Crystal & System & Functional & Remark & Thermochemical reaction threshold ΔE(0 K) [eV] \\
\hline
gas-phase ion-pair formation e⁻ + SiCl2(NMe2)2 → SiCl(NMe2)2⁺ + Cl⁻ + e⁻ & - & r2SCAN-D4//ωB97X-D3(BJ) & not checked against measurements & 7.10 \\
formation of the CO⁺/CF3⁻ ion pair in electron collisions with free CF3CO molecules & parent molecule: trifluoroacetyl radical & B2GP-PLYP-D3(BJ)//ωB97X-D3(BJ) & not checked against measurements & 12.61 \\
gas-phase dissociative electron attachment e⁻ + NiH(acac) → Ni(acac) + H⁻ & acac: acetylacetonato & r2SCAN-D4//ωB97X-D3(BJ) & not checked against measurements & 1.85 \\
gas-phase dissociative ionization e⁻ + SiCl2(OSiMe3) → SiCl2 + OSiMe3⁺ (rearranged) + 2 e⁻ & - & PBE0-D3(BJ)//ωB97X-D3(BJ) & not checked against measurements & 9.94 \\